r2SCAN+rVV10 predicts that non-polar orthorhombic (Pbcn) HfO2 with Sr on 3.12% of the cation sites and compensating vacancies on 1.56% of the O sites (clamped to the polar phase's (001) plane at -3% biaxial strain, in its own lowest orientation, one quasi-random Hf31SrO63 cell) has an effective coordination number of Sr of 5.8, a mean bond length of Sr of 2.433 Å, an effective coordination number of Hf of 5.7, a mean bond length of Hf of 2.065 Å, an effective coordination number of O of 2.8 and a mean bond length of O of 2.067 Å.
r2SCAN+rVV10 gives tetragonal (P42/nmc) ZrO2 with Sr on 3.12% of the cation sites and compensating vacancies on 1.56% of the O sites (clamped to the polar phase's (001) plane at 0% biaxial strain, in its own lowest orientation, one quasi-random Zr31SrO63 cell) an effective coordination number of Sr of 6.8, a mean bond length of Sr of 2.445 Å, an effective coordination number of Zr of 6.4, a mean bond length of Zr of 2.144 Å, an effective coordination number of O of 3.2 and a mean bond length of O of 2.147 Å.